Simulation summary

With r2SCAN meta-GGA, we obtain for Ge substituting for As in CaCu2As2 (P-3m1) (1 in 18) an electronic DOS in a window of about ±0.4 eV centered on the Fermi energy of 0.600 states/eV per atom. Calculations on a Mg substitutional on Ag (Mg_Ag) (next to 6 Ag and 6 Pd) in Ag5 Pd4 (I4/mmm, no. 139) (substituted fraction x = 1/15) with DFT-LDA (remark: doubtful) yield an electronic DOS in a window of about ±0.4 eV centered on the Fermi energy of 0.534 states/eV per atom. With HSE06 hybrid DFT, we obtain for Ca2LaYGa4SiGe3 (Cm) an electronic DOS in a window of about ±0.4 eV centered on the Fermi energy of 0.297 states/eV per atom and a mixing energy relative to Ca₂LaYGa₄Si₄ and Ca₂LaYGa₄Ge₄ in the C2/m structure of 2.372 meV per atom. With DFT (PBEsol), we obtain for neutral antisite Pt on the Al sublattice (Pt_Al) in Al2 Pt1 Si1 Sr1 (I4mm, no. 107) (supercell size: 25 atoms) an electronic DOS in a window of about ±0.4 eV centered on the Fermi energy of 0.358 states/eV per atom. Calculations on a Ga substitutional on Zn (Ga_Zn) (12-fold site) in Mg7 Y1 Zn5 (C2, no. 5) (substituted fraction x = 1/10) with DFT (PBEsol) yield an electronic DOS in a window of about ±0.4 eV centered on the Fermi energy of 0.318 states/eV per atom. With DFT-LDA, we obtain for neutral antisite Ga on the Ag sublattice (Ga_Ag) (site 2 of 4) in Ag5 Ga3 Sr2 (P4̄m2, no. 115) (supercell size: 30 atoms) an electronic DOS in a window of about ±0.4 eV centered on the Fermi energy of 0.398 states/eV per atom. With DFT (PBEsol), we obtain for C3 Cr2 Ta2 (P1̄, no. 2) an electronic DOS in a window of about ±0.4 eV centered on the Fermi energy of 0.496 states/eV per atom. With AM05, we obtain for Al1 C3 Ti4 (P6₃/mmc, no. 194) an electronic DOS in a window of about ±0.4 eV centered on the Fermi energy of 0.291 states/eV per atom. Calculations on Au1 Bi1 Sn1 (F4̄3m, no. 216) with r²SCAN+SOC yield an electronic DOS in a window of about ±0.4 eV centered on the Fermi energy of 0.392 states/eV per atom. With DFT (PBEsol), we obtain for Ba2 Mo1 Nb1 O6 (Fm3̄m, no. 225) an electronic DOS in a window of about ±0.4 eV centered on the Fermi energy of 0.346 states/eV per atom, a spin polarization near the Fermi level of 19.46 % and a maximum atom-resolved spin moment of 0.666 μB. Calculations on VMo2TaS8 (Imm2) with mTASK yield an electronic DOS in a window of about ±0.4 eV centered on the Fermi energy of 0.081 states/eV per atom, a spin polarization near the Fermi level of -27.83 % and a maximum atom-resolved spin moment of 1.697 μB. Calculations on an In substitutional on Pd (In_Pd) (site 1 of 3) in Co4 Ni3 Pd3 (P3m1, no. 156) (doped with 8.33% indium) with GAM yield an electronic DOS in a window of about ±0.4 eV centered on the Fermi energy of 1.123 states/eV per atom, a spin polarization near the Fermi level of -72.53 %, a total spin moment ms of the cell of 40.51 μB and a maximum atom-resolved spin moment of 1.992 μB. With sX-LDA, we obtain for La3YBi2Sb2 (Cmmm) an electronic DOS in a window of about ±0.4 eV centered on the Fermi energy of 0.135 states/eV per atom. With HSE12s, we obtain for As1 Bi1 La4 P1 Te1 (P2/m, no. 10) an electronic DOS in a window of about ±0.4 eV centered on the Fermi energy of 0.283 states/eV per atom and a mixing energy relative to La₄BiAs₂Te and La₄BiP₂Te in the P2/m structure of 0.309 meV per atom. With AM05, we obtain for As1 Bi1 Cd2 Cs2 (P4mm, no. 99) an electronic DOS in a window of about ±0.4 eV centered on the Fermi energy of 0.114 states/eV per atom. With HSE06 hybrid DFT, we obtain for a Ge substitutional on In (Ge_In) in Bi5 In1 La2 (Cmmm, no. 65) (substituted fraction x = 1/4) an electronic DOS in a window of about ±0.4 eV centered on the Fermi energy of 0.470 states/eV per atom. Calculations on a neutral Pt vacancy in Pt2CuGa3 (R-3c) (24-atom cell) with DFT (PBEsol) yield an electronic DOS in a window of about ±0.4 eV centered on the Fermi energy of 0.375 states/eV per atom. Calculations on ordered MgIn₄.₅Ga₀.₅ (P4/mmm, no. 123) with LDA (VWN) yield an electronic DOS in a window of about ±0.4 eV centered on the Fermi energy of 0.474 states/eV per atom. With SOGGA, we obtain for an Ag substitutional on Zn (Ag_Zn) in Co3 Sc4 Zn1 (P4/mmm, no. 123) (substituted fraction x = 1/4) an electronic DOS in a window of about ±0.4 eV centered on the Fermi energy of 0.624 states/eV per atom, a spin polarization near the Fermi level of 4.96 % and a maximum atom-resolved spin moment of 0.536 μB. With DFT (PBEsol), we obtain for neutral antisite Ga on the Rh sublattice (Ga_Rh) in Ga3 Pd1 Rh2 Sc3 (P31m, no. 157) (supercell size: 27 atoms) an electronic DOS in a window of about ±0.4 eV centered on the Fermi energy of 0.607 states/eV per atom. With HSEsol, we obtain for an In substitutional on Ge (In_Ge) (next to 3 Ge, 2 Ni, 2 Pd and 2 Zr) in Ge4 Ni1 Pd1 Zr2 (Pm, no. 6) (substituted fraction x = 1/16) an electronic DOS in a window of about ±0.4 eV centered on the Fermi energy of 0.235 states/eV per atom. With LAK, we obtain for dicobalt nitride (Pnnm, no. 58) an electronic DOS in a window of about ±0.4 eV centered on the Fermi energy of 0.848 states/eV per atom. With HSE12s, we obtain for a neutral H interstitial in ZrTa2AlC2 (P63/mmc) (48-atom cell) (remark: doubtful: the average over energy may be far from the value at the Fermi level itself, and can even change the other way) an electronic DOS in a window of about ±0.4 eV centered on the Fermi energy of 0.236 states/eV per atom. With r2SCAN meta-GGA, we obtain for a neutral Sc-site vacancy (V_Sc) (next to 1 Ni, 6 Sc and 7 Zn) in Ni1 Sc6 Zn5 (Cmmm, no. 65) (supercell size: 36 atoms) an electronic DOS in a window of about ±0.4 eV centered on the Fermi energy of 0.689 states/eV per atom.